DFT results

Compound & Symmetry & Theory & avg. NN distance at the W site (12 neighbors) [Å] \\
\hline
Al₄Co₄NbTi₂W & #8 & r2SCAN & 2.753 \\